DFT results

ordered Mg0.25Hg0.25Cd0.5Te (space group I-42m), temperature: 600, bands: hse06, doping: 19
functional: Boltzmann transport at a constant relaxation time (r²SCAN's bands fitted to HSE06's, with spin-orbit coupling)
S (n_e = 10¹⁹ cm⁻³, T = 600 K, constant τ): -135 uV/K
conductivity mass of electrons (n = 10¹⁹ cm⁻³, T = 600 K): 0.15 m0
electron Fermi-surface complexity factor (carrier density 10¹⁹ cm⁻³, T = 600 K): 0.8
power factor S²σ at optimal electron doping at 600 K for a relaxation time of 10 fs: 3.5 μW/(cm K²)
doping-optimised n-type power factor along the most favourable axis at 600 K for a 10 fs scattering time: 3.6 μW/(cm K²)
n-type power factor anisotropy at 600 K (best-axis peak over worst-axis value at the same doping): 1.1

Ag2TeS3 (space group Cc), temperature: 600, bands: hse06, doping: 19
functional: Boltzmann transport at a constant relaxation time (r²SCAN's bands fitted to HSE06's, with spin-orbit coupling)
S (n_e = 10¹⁹ cm⁻³, T = 600 K, constant τ): -445 uV/K
conductivity mass of electrons (n = 10¹⁹ cm⁻³, T = 600 K): 0.86 m0
electron Fermi-surface complexity factor (carrier density 10¹⁹ cm⁻³, T = 600 K): 2.5
power factor S²σ at optimal electron doping at 600 K for a relaxation time of 10 fs: 25.3 μW/(cm K²)
doping-optimised n-type power factor along the most favourable axis at 600 K for a 10 fs scattering time: 33.7 μW/(cm K²)
n-type power factor anisotropy at 600 K (best-axis peak over worst-axis value at the same doping): 2.2

In2BaSb4 (space group Pnma), temperature: 600, bands: hse06, doping: 19
functional: Boltzmann transport at a constant relaxation time (r²SCAN's bands fitted to HSE06's, with spin-orbit coupling)
S (n_e = 10¹⁹ cm⁻³, T = 600 K, constant τ): -321 uV/K
conductivity mass of electrons (n = 10¹⁹ cm⁻³, T = 600 K): 0.29 m0
electron Fermi-surface complexity factor (carrier density 10¹⁹ cm⁻³, T = 600 K): 3.0
power factor S²σ at optimal electron doping at 600 K for a relaxation time of 10 fs: 18.7 μW/(cm K²)
doping-optimised n-type power factor along the most favourable axis at 600 K for a 10 fs scattering time: 52.5 μW/(cm K²)
n-type power factor anisotropy at 600 K (best-axis peak over worst-axis value at the same doping): 27.9